First-principles data

formula, symmetry, system, theory, cell volume per atom [Å^3/atom]
HfZr3Sb2P2, P3m1, -0.5% biaxial strain in the (10-10) plane, PBEsol, 20